Relaxed structures from a DFT study of the aqueous cleavage of the Si-N bond of Si(NH2)F2-N(SiH3)2 (a cluster model of silicon nitride) by F⁻; 3 further explicit waters

They can include metastable forms and fragments. Learned potentials proposed many of the starting structures.

An intermediate (3 F, 14 H, 2 N, 3 O and 3 Si atoms, charge -1, singlet), relaxed in B3LYP-D4 in a continuum of water:
25
pbc="F F F"
N 0.697 -0.398 1.409
Si 0.093 -0.152 -0.326
F -1.012 1.007 0.343
F 1.162 -1.383 -0.808
N 0.896 1.062 -1.273
Si 0.442 2.741 -1.092
Si 2.16 0.575 -2.379
F -0.947 -1.927 2.766
O -2.75 -0.034 2.417
O -1.465 -3.481 0.708
O -1.183 -1.086 -0.865
H 0.73 0.483 1.932
H 1.634 -0.811 1.443
H 1.365 3.546 -1.93
H -0.938 3.026 -1.558
H 0.588 3.218 0.304
H 1.701 -0.454 -3.343
H 2.556 1.771 -3.164
H 3.376 0.078 -1.687
H -1.393 -2.797 0.014
H -2.31 0.48 1.718
H -1.289 -2.962 1.536
H -2.111 -0.774 2.592
H -2.054 -0.684 -0.729
H 0.052 -1.045 1.971

An intermediate (3 F, 14 H, 2 N, 3 O and 3 Si atoms, charge -1, singlet), relaxed in B3LYP-D4 in a continuum of water:
25
pbc="F F F"
N 1.284 -1.243 -0.767
Si -0.278 -0.637 -1.455
F -1.132 -1.726 -0.42
F -1.805 0.031 -1.893
N -0.436 0.737 0.206
Si -2.116 1.262 0.512
Si 0.771 2.048 0.052
F -0.37 -1.733 -2.751
O -0.624 -2.176 2.27
O 1.793 -0.826 1.842
O 0.539 0.624 -2.318
H 1.294 -2.264 -0.753
H 2.082 -0.961 -1.337
H -2.505 2.265 -0.498
H -2.131 1.925 1.844
H -3.037 0.114 0.563
H 0.285 3.042 -0.924
H 2.119 1.544 -0.251
H 0.828 2.722 1.379
H 0.265 -1.755 2.272
H -0.898 -2.089 1.336
H 2.621 -1.269 2.075
H 1.673 -0.975 0.834
H -0.069 1.174 -2.829
H -0.153 0.166 1.011
